First-principles data

According to optB88-vdW//r2SCAN+rVV10, the reaction Hf(NMe2)4 → HfC8H24N4(H)* (in which the surface's O-H bond parts, with what it took from the surface in brackets; Hf(NMe2)4 = tetrakis(dimethylamido)hafnium) at a full inhibitor layer of isopropanol (bound by iPrOH + OH* → C3H7O* + H2O; 5.0 per nm²) on a-HfO₂ slab with 6.7 surface OH per nm² (surface cell area 1.19 nm²) (remark: not checked against measurements; one patch of a glass that a learned potential made) has a transition-state energy (relative to the separated reactants) of 1.16 eV and an activation barrier (from the adsorbed state) of 2.16 eV.